Calculated properties

rVV10 predicts that SrCaI4 [P2/m] (remark: doubtful) has an electron effective mass of 0.64 m_e. rVV10 predicts that a sheet of CdPb3SSe3 [Imm2] (2 layers) (remark: doubtful) has an electron effective mass of 0.25 m_e. mBEEF predicts that a sheet of Bi2CaO4 [R-3m] (1 layer) has an electron effective mass of 1.77 m_e. rev-vdW-DF2 gives 1T-HfS2 [P-3m1] an electron effective mass of 0.56 m_e. HSE06+D3 gives a sheet of SrI2 [R-3m] (2 layers) an electron effective mass of 0.58 m_e. PBEsol+D3(BJ) gives In2Al3P5 [C2] (remark: doubtful) an electron effective mass of 0.33 m_e. HISS gives B4P2AsSb [R3m] an electron effective mass of 0.30 m_e. DFT (PBEsol) gives ZnHgS2 [Pmc21] an electron effective mass of 0.08 m_e. TPSS gives Cs3K2LiBi2 [R-3m] an electron effective mass of 0.13 m_e. DFT (r2SCAN) predicts that BeZnSiGeAs4 [C2] has an electron effective mass of 0.35 m_e. DFT (r2SCAN) gives CsICl6 [R-3m] (remark: doubtful) an electron effective mass of 0.83 m_e. DFT (PBEsol) predicts that ordered Sn2.5Si0.5N4 [R-3m] has an electron effective mass of 0.12 m_e. DFT (r2SCAN) gives Pb5STe2Se2 [Imm2] (remark: doubtful) an electron effective mass of 0.16 m_e. MGGAC gives PdCa2H4 [I4/mmm] an electron effective mass of 0.23 m_e. hybrid DFT (HSE06) predicts that Sc4Y3GdO12 [Pm] has an electron effective mass of 1.91 m_e. HSEsol gives NaCs2As [P6_3/mmc] an electron effective mass of 0.16 m_e. HSE12 predicts that CaRbCO3F [P-6m2] has an electron effective mass of 0.56 m_e. DFT (r2SCAN) gives Sn2PdRuTa2 [I-42d] an electron effective mass of 0.80 m_e. vdW-DF-C09 gives RhLiTlKF6 [F-43m] an electron effective mass of 2.04 m_e. DFT (LDA) predicts that a sheet of Te2Se [P6_3mc] (1 layer) has an electron effective mass of 0.09 m_e. r2SCAN+D3(BJ) predicts that a sheet of BaBi2F12 [P-1] (1 layer) has an electron effective mass of 1.28 m_e. DFT (r2SCAN) gives Hg3Pb3SeTe4S [Cm] an electron effective mass of 0.25 m_e. DFT (r2SCAN) predicts that ordered Cs0.6Rb0.4I [C2/m] has an electron effective mass of 0.35 m_e. hybrid DFT (HSE06) predicts that Al3InSb2As2 [P1] has an electron effective mass of 0.13 m_e. DFT (r2SCAN) predicts that NaGeF2Br [P2_1/m] has an electron effective mass of 0.85 m_e. MGGAC predicts that BiIr2AsS2 [P2_1] has an electron effective mass of 0.96 m_e. DFT (PBEsol) predicts that In4Pd8Ti6ZrHfSb4 [C2] (remark: doubtful) has an electron effective mass of 1.05 m_e. MS0 predicts that InScFr2Cl6 [Fm-3m] has an electron effective mass of 1.59 m_e. HISS predicts that KAuBr3 [C2/m] has an electron effective mass of 0.37 m_e. DFT (PBEsol) predicts that Ga4Ag4Se7S [P1] has an electron effective mass of 0.06 m_e. DFT (PBEsol) predicts that Al3PAsSb [C2221] (remark: doubtful) has an electron effective mass of 0.30 m_e. r2SCAN+D4 gives Bi5SbTe4S5 [Cm] an electron effective mass of 0.19 m_e.